First-principles data

formula; symmetry; case; theory; remark; result
SrMgAu; Pnma; (001) surface, 17.8 Å film; r2SCAN; -; work function 2.48 eV
Ga3AlSe2S2; P3m1, trigonal; neutral antisite Ga on the Al sublattice, supercell of 32 atoms; HISS; -; "computed widest gap near the Fermi level 2.271 eV; computed gap between filled and empty levels 2.271 eV"
Hf3TaRu2; P4/mmm; neutral Ru-on-Ta antisite, 24-atom cell; vdW-DF2; -; density of states within about 0.4 eV of the Fermi level 0.643 states/eV per atom
In2Ti2O7; C2/m; (110) surface, 10.4 Å film; HSE06; -; surface energy 0.94 J/m2
SnGeSi4N8; I-4; neutral Si interstitial, 56-atom cell, from the pure elements; r2SCAN; doubtful: the cell isn't fully relaxed; formation energy 5.79 eV
NaGaSe2; I-42d, tetragonal; -; r2SCAN; -; volume 26.5 Å³/atom
Sn4Se3SC4N4F4; Pm, monoclinic; -; optPBE-vdW; -; formation energy -0.65 eV/atom
Sr2Mg2Zn3CuSi4; Cm, monoclinic; -; PBEsol; -; "mean distance from Zn to its 3 nearest neighbours 2.442 Å; mean distance from Cu to its 3 nearest neighbours 2.392 Å"